{"compound": "Co-Ag-Cu compound Co2AgCu4", "space_group": "C2/m, #12", "system": "(100) surface plane, 5.3 Å film", "method": "PBE", "work function Φ [eV]": 4.65}
{"compound": "GeSiC", "space_group": "C2/m", "system": "(010) surface, 5.1 Å film", "method": "LDA", "work function Φ [eV]": 4.66}
{"compound": "α-ThSi2-type LaSi2", "space_group": "I41/amd", "system": "(100) surface, 8.5 Å film", "method": "PBEsol", "work function Φ [eV]": 3.48}
{"compound": "(11-20) NiCoGeSi3 surface", "space_group": "R3m, #160", "system": "3.9 Å film", "method": "LDA", "work function Φ [eV]": 4.71}
{"compound": "sodium lithium nickel oxide (Na2LiNi3O6)", "space_group": "P-1, #2", "system": "(001) surface plane, 12.4 Å film", "method": "PBE", "work function Φ [eV]": 3.26}
{"compound": "(110) beta-PtAl surface", "system": "13.0 Å film", "method": "PBE", "work function Φ [eV]": 4.66}
{"compound": "(0001) hexagonal tantalum disilicide surface", "system": "8.7 Å film", "method": "PBEsol", "work function Φ [eV]": 4.25, "measured": "TaSi2 (P6222): work function = 4.71 eV (298 K)"}
{"compound": "NiAl4", "space_group": "R-3m", "system": "(10-11) surface, 4.9 Å film", "method": "LDA", "work function Φ [eV]": 4.30}